{"compound": "Cu3Se2", "space_group": "P-42_1m, No. 113", "method": "rev-vdW-DF2", "density [g cm⁻³]": 6.60, "energy above the convex hull of competing phases [meV atom⁻¹]": -27, "total density of states (TDOS) at E_F [per eV per atom]": 1.12, "experiment": "density 6.59 g/cm³ (umangite, calculated from unit cell, X-ray cell)"}